compound & symmetry & method & result \\
\hline
Rh$_3$IrPt$_4$ intermetallic & I4/mmm, No. 139 & r2SCAN & bare conduction-electron plasma energy E$_p$ 7.78 eV; minimum unscreened ħω_p over polarizations 7.73 eV; localised surface plasmon Q factor (−ε$_1$/ε$_2$) for 633 nm light 1.1; solar absorptance at zero transmittance 18 %; visible light transmission (VLT) through a 10 nm film 13 %; width of the hyperbolic region 0.00 eV \\
BaYbAsBr & R3m & r²SCAN+rVV10 & bare conduction-electron plasma energy E$_p$ 0.96 eV; lowest plasmon energy ħω_pl 8.20 eV; solar absorptance at zero transmittance 79 %; visible light transmission (VLT) through a 10 nm film 66 %; width of the hyperbolic region 0.00 eV; mean imaginary part of the interband dielectric function from 800 to 2500 nm 3.7 \\
CrNi$_2$Cu intermetallic & P4/mmm, No. 123 & r2SCAN & bare conduction-electron plasma energy E$_p$ 3.19 eV; minimum unscreened ħω_p over polarizations 2.86 eV; lowest plasmon energy ħω_pl 11.98 eV; localised surface plasmon Q factor (−ε$_1$/ε$_2$) for 633 nm light 0.42; solar absorptance at zero transmittance 32 %; visible light transmission (VLT) through a 10 nm film 16 % \\
Ag$_5$Au$_4$Al$_2$ intermetallic & P2/m, No. 10 & r2SCAN & bare conduction-electron plasma energy E$_p$ 5.81 eV; minimum unscreened ħω_p over polarizations 5.33 eV; localised surface plasmon Q factor (−ε$_1$/ε$_2$) for 633 nm light 0.88; solar absorptance at zero transmittance 27 %; visible light transmission (VLT) through a 10 nm film 26 %; width of the hyperbolic region 0.00 eV \\
Al$_2$InPt$_2$PdZr$_3$ & Amm2, No. 38 & r2SCAN & bare conduction-electron plasma energy E$_p$ 2.97 eV; minimum unscreened ħω_p over polarizations 0.92 eV; lowest plasmon energy ħω_pl 15.33 eV; solar absorptance at zero transmittance 44 %; visible light transmission (VLT) through a 10 nm film 17 %; width of the hyperbolic region 0.34 eV \\
ScCuIn$_5$ intermetallic & P4/mmm, No. 123 & r2SCAN & bare conduction-electron plasma energy E$_p$ 5.73 eV; minimum unscreened ħω_p over polarizations 5.49 eV; lowest plasmon energy ħω_pl 11.94 eV; localised surface plasmon Q factor (−ε$_1$/ε$_2$) for 633 nm light 0.40; solar absorptance at zero transmittance 30 %; visible light transmission (VLT) through a 10 nm film 16 % \\
Ca$_4$Ni$_3$In$_{16}$ intermetallic & P4/mmm, No. 123 & r2SCAN & bare conduction-electron plasma energy E$_p$ 3.28 eV; minimum unscreened ħω_p over polarizations 3.10 eV; lowest plasmon energy ħω_pl 11.85 eV; localised surface plasmon Q factor (−ε$_1$/ε$_2$) for 633 nm light 0.65; solar absorptance at zero transmittance 29 %; visible light transmission (VLT) through a 10 nm film 17 % \\
HfTaNb$_6$ intermetallic & Amm2, No. 38 & r2SCAN & bare conduction-electron plasma energy E$_p$ 5.99 eV; minimum unscreened ħω_p over polarizations 5.59 eV; lowest plasmon energy ħω_pl 10.74 eV; localised surface plasmon Q factor (−ε$_1$/ε$_2$) for 633 nm light 0.52; solar absorptance at zero transmittance 31 %; visible light transmission (VLT) through a 10 nm film 30 % \\
Sr$_2$Zn$_2$Sn$_3$ intermetallic & Cmcm, No. 63 & r2SCAN & bare conduction-electron plasma energy E$_p$ 2.78 eV; minimum unscreened ħω_p over polarizations 1.85 eV; lowest plasmon energy ħω_pl 11.95 eV; solar absorptance at zero transmittance 43 %; visible light transmission (VLT) through a 10 nm film 18 %; width of the hyperbolic region 0.00 eV \\
RuSn$_2$ intermetallic & I4/mcm, No. 140 & r2SCAN & bare conduction-electron plasma energy E$_p$ 5.53 eV; minimum unscreened ħω_p over polarizations 4.68 eV; lowest plasmon energy ħω_pl 16.03 eV; solar absorptance at zero transmittance 45 %; visible light transmission (VLT) through a 10 nm film 40 %; width of the hyperbolic region 0.09 eV \\
potassium palladium antimonide (KPd$_2$Sb$_2$) & C2/m, No. 12 & r²SCAN+rVV10 & bare conduction-electron plasma energy E$_p$ 4.18 eV; minimum unscreened ħω_p over polarizations 3.99 eV; lowest plasmon energy ħω_pl 12.81 eV; localised surface plasmon Q factor (−ε$_1$/ε$_2$) for 633 nm light 0.10; solar absorptance at zero transmittance 47 %; visible light transmission (VLT) through a 10 nm film 35 % \\
WCoPt$_2$ intermetallic & I4/mmm, No. 139 & r2SCAN & bare conduction-electron plasma energy E$_p$ 3.70 eV; solar absorptance at zero transmittance 40 %; visible light transmission (VLT) through a 10 nm film 14 %; mean imaginary part of the interband dielectric function from 800 to 2500 nm 42 \\